| crystal | symmetry | theory | electrical resistivity at 300 K [μΩ-cm] |
|---|---|---|---|
| ZrHf3N4 | I4/mmm | DFT-PBEsol | 11.8 |